Computed values

- tetragonal Mg2SnSiN4 [I-42m, no. 121]: LDA conduction-band effective mass 0.24 m_e
- tetragonal Al4BP5 [I-4m2, no. 119]: PET-MAD-S 1.6 (machine-learned potential) lowest optical phonon frequency at Γ (imaginary shown as negative) 111.0 cm^-1, κl,avg (300 K) 45.06 W/m-K, in-plane (⊥ c) lattice thermal conductivity at room temperature 49.41 W/m-K, mean κ_lat of the monoisotopic crystal at room temperature 45.29 W/m-K
- trigonal ZrMn2O6 [P-31m, no. 162], pressure: 7.5 GPa: MACE-MPA-0 (machine-learned potential) (remark: not the ground state) mean atomic volume 11 Å3/atom
- trigonal B6Sb5P [P31m, no. 157]: r²SCAN mean atomic volume 17 Å3/atom
- tetragonal B2CTe [I-42d, no. 122]: PET-OMAD-S (machine-learned potential) elastic stiffness constant C44 164.1 GPa, Poisson's ratio (Hill) 0.189, polycrystalline longitudinal sound velocity 7.837 km s⁻¹, polycrystalline transverse sound velocity 4.851 km s⁻¹, Debye characteristic temperature from elastic data 708.2 K
- tetragonal IrCo2Si3 [P4/mmm, no. 123]: LDA lowest optical phonon frequency at Γ (imaginary shown as negative) 84.94 cm^-1
- tetragonal Li7O2I3 [I4/mmm, no. 139]: r2SCAN+D4 calculated bandgap energy 4.8 eV
- trigonal RuAl3 [P-3m1, no. 164]: r²SCAN electronic density of states near the Fermi level (within about 0.2 eV) 0.510 states/eV per atom, directionally averaged bare plasma frequency 7.086 eV, in-plane Drude plasma frequency 6.707 eV, intraband plasma frequency ωp (E ∥ c) 7.788 eV, product of resistivity and electron mean free path, averaged over directions 8.060 10⁻¹⁶ Ω m², basal-plane resistivity scaling figure of merit (ρ0λ) 8.758 10⁻¹⁶ Ω m²
- trigonal WTiMoS6 [P3m1, no. 156]: GFN1-xTB (tight binding) (remark: doubtful: it relaxed to a cell whose proportions differ from the given one's by over 8%) lowest optical phonon frequency at Γ (imaginary shown as negative) 19.71 cm^-1
- cubic TaMn4Ru [F-43m, no. 216], (111) biaxial strain, ε = -1%: MACE-MPA-0 (machine-learned potential) strain energy 2.535 meV per atom, mean biaxial stress (tension positive) -3.407 GPa
- K4H2ClBr [P2/m]: r2SCAN+D4 ΔEf -1.2 eV per atom
- hexagonal ZrAg3 [P63/mmc, no. 194]: r2SCAN-L electronic density of states near the Fermi level (within about 0.2 eV) 0.858 states/eV per atom